DFT results

When Al2ScGaO6 (#8) is calculated with SevenNet-l3i5 (machine-learned potential), the θ_D^el is 487.2 K.